* WCl5 adsorbed on bare AlN(10-10), coverage 1.08 per nm², reacted: split into WCl4 (on Al and N) and Cl (on Al), 1 W-Cl bond opened: HSE06-D3//r2SCAN+rVV10 (remark: not checked against measurements; other products may be lower) adsorption energy of the reacted state relative to the gas-phase molecule (negative if exothermic) -7.04 eV
* the aqueous cleavage of the Si-N bond of Si(OH)3-NHSiH3 (a cluster model of silicon nitride) by H3PO4 with H3O⁺, 3 further explicit waters, etchant at 1 mol/L, its parts already together, associative path: ωB97M-V/C-PCM//B3LYP-D4 (remark: this method missed its lab check; the change with temperature is unreliable; ωB97M-V's Si-N barriers are far below those from measured etch rates) base-10 logarithm of the per-bond Eyring rate in s⁻¹ at 80 °C and a pre-associated etchant concentration of 1 mol L⁻¹ 4.5, base-10 logarithm of the per-bond Eyring rate in s⁻¹ at 160 °C and a pre-associated etchant concentration of 1 mol L⁻¹ 4.0
* the gas-phase dissociation Nb(iPr)Cl4 → NbCl4 + iPr: ωB97M-V//ωB97X-D3(BJ) (remark: not checked against measurements) bond dissociation energy at 0 K 1.33 eV
* hydrolytic cleavage of the germanium–oxygen bond of the GeO2 model compound Ge(OH)3-OGe(OH)3 by H3O⁺ in aqueous acid, 1 further explicit water, etchant at 1 mol/L, associative path: r2SCAN-D4/SMD//B3LYP-D4 (remark: this method missed its lab check; the change with temperature is unreliable; with so few waters the barrier may be far off) per-bond log10 TST rate (rate in s⁻¹) for 1 M etchant at T = 80 °C 4.1, per-bond log10 TST rate (rate in s⁻¹) for 1 M etchant at T = 160 °C 4.1
* glassy CaMgSi2O6, reaction Si-O + HF → Si-F + H-O of one molecule with one Si-O bond, single site picked for low TS energy, d(Si–O) = 1.6 Å, attacked Si coordination 4 O, leaving O coordination 1 Si + 2 Ca, angles to the bond at that O = 94°, 134°: r2SCAN+rVV10 (remark: this method missed its lab check on reaction energies; a learned potential made the glass; other bonds change too; the search is unsure in glasses with a metal; the attacked bond doesn't fully break) overall reaction energy from the free gas molecule and guest-free glass to the product (negative if downhill) -0.55 eV
* HCOO adsorbed on the Ir(211) surface with 1.6 preadsorbed EtCp ligands per nm², slab cell with a surface area of 1.82 nm²: rev-vdW-DF2 net adsorbate charge (Bader partitioning of the electron density) -0.57 e, adsorption-induced work function shift Δφ -0.12 eV, highest adsorbate normal-mode frequency (harmonic approximation) 2958 1/cm
* monoclinic gallium(III) oxide, W atom occupying a Ga lattice site, on the octahedral Ga site, q = +2, 1 unpaired e⁻: r2SCAN minimum tungsten–oxygen separation r_min 1.91 Å, bond-stretching force constant k between W and its nearest O neighbor 12.2 eV/Å², 2nd to 3rd shortest W–O interatomic distance 1.94 Å, W–O stretching force constant for the 2nd to 3rd nearest O atoms 14.3 eV/Å², W–O distance (4th nearest O atom) 1.95 Å, W–O stretching force constant for the 4th nearest O atom 9.7 eV/Å²
* gaseous SnI3, name: tin triiodide: binary-encounter-Bethe (BEB) theory on G0W0 levels//ωB97X-D3(BJ) (remark: not checked against measurements) total electron impact ionisation cross-section at 10 eV 0.309 Å², total electron impact ionisation cross-section at 12 eV 2.83 Å², total electron impact ionisation cross-section at 15 eV 7.25 Å², total electron impact ionisation cross-section at 20 eV 12.7 Å², total electron impact ionisation cross-section at 30 eV 18.6 Å², total electron impact ionisation cross-section at 50 eV 21.2 Å²
* Pca2_1 Hf0.5Zr0.5O2 (111) slab in vacuum (6 cation layers), polar axis c, Hf and Zr in alternate planes, with 1 × (OH⁻ added on the positive face and H⁺ added on the negative face), doped with 1 Ge for Hf per 45 Å² cell, dopants in the outermost cation layer at the polarization's negative face: LDA on r2SCAN+rVV10 geometries (remark: not checked against measurements; includes a lasting rearrangement of the host; sensitive to the arrangement of H) change in vacuum-level offset upon doping (positive-polarization face minus negative-polarization face) -0.03 eV
* amorphous In-Zn-O with In:Zn = 1:5, Zn atom (with a share of the trapped electrons; neighbours O at 1.92, 1.95 and 2.29 Å; nearest metal Zn at 2.43 Å; 2.55 Å from the defect) at interstitial H (charge -1; as a hydroxyl; nearest metals Zn at 2.4 Å, Zn at 2.4 Å, Zn at 2.5 Å, Zn at 2.6 Å and Zn at 2.6 Å): HSE06 on r2SCAN geometries (remark: such values missed their lab check; a learned potential made the glass; it may ionize in a larger cell; metals trap two of the electrons, and in HSE06 such forms are almost never as stable as charge +1; includes a lasting rearrangement of the glass) electric quadrupole interaction constant C_Q(⁶⁷Zn) 35.0 MHz, quadrupolar asymmetry parameter η_Q 0.55
* exchange reaction NbBr5(g) + SiH(CH3)3(g) → NbHBr4(g) + SiBr(CH3)3(g): ωB97X-D3(BJ) Nb-H bond length in the first product (bond formed by the reaction) 1.69 Å, Mayer bond order of the first product's new niobium–hydrogen bond 0.94, Hirshfeld partial charge on the Nb atom of the first product 0.59 e, interatomic distance R(Si-Br) of the newly created bond in the second product 2.24 Å, Mayer bond index for the Si-Br bond formed in the second product 1.06, Hirshfeld charge at the Si center of the second product 0.37 e
* rhombohedral BTO in R3m, No. 160, Pt in an interstitial position: r2SCAN (remark: the spin is unsure; a lower state may be missing) local magnetic moment on the Pt atom in charge state +4, within its PAW sphere 0.56 μ_B, local magnetic moment on the Pt atom in charge state +3, within its PAW sphere 0.36 μ_B
* additional silver atom in the amorphous Si4O5N2 matrix, in the +2 charge state, mean over the most stable site of each cell: r2SCAN (remark: a learned potential made the glass; charge or spin leaves the guest in some cells) QTAIM charge of Ag 0.72 e, total magnetization 1 μ_B
* SiH2Cl2* → SiHCl2* + H* on Co/Si-terminated CoSi(100) with 0.6 iPr-dad per nm², 1.56 nm² cell, iPr-dad: 1,4-diisopropyl-1,4-diazabutadiene: harmonic transition-state theory on optB88-vdW//rev-vdW-DF2 (remark: the same calculation in rev-vdW-DF2 missed its lab check on clean surfaces' barriers) log10 of the site-normalized backward rate constant in s⁻¹ at unit coverages, 300 °C 10.5, log10(s_r) at 300 °C, with s_r the reactive sticking coefficient without blocking by the layer 0.0
* aminated monoclinic HfO2(001), with 3.8 bridging NH2 and 3.8 bridging OH per nm², after adding 3.8 HF per nm², one impact of a neutral 50 eV Ar atom, impinging normally, impact parameters 0.12 Å (F, 0.3 Å above the top) and 1.94 Å (Hf, 0.8 Å below the top), slab 0 K: r2SCAN molecular dynamics (remark: not checked against measurements; one trajectory, not a mean) Ar reflection angle (from the surface normal) 3 deg, angle between the incident and final velocities of the scattered Ar 177 deg
* aqueous conversion of [Hf(C3H4O3)(H2O)6]²⁺ (dodecahedral, singlet, ligand bound by 1 alcohol O and 1 carboxyl O) to [Hf(C3H5O3)(OH)(H2O)4]²⁺ (pentagonal bipyramidal, singlet, ligand bound by 1 alcohol OH and 1 carboxyl O, protonated at coordinated alcohol O), balanced by liquid water; ligand, in any protonation state: L-lactate: LC-ωPBE-D3(BJ)/SMD//B3LYP-D4 with no outer waters (remark: not checked against measurements) Gibbs energy change under standard-state conditions at 25 °C -11.8 kJ/mol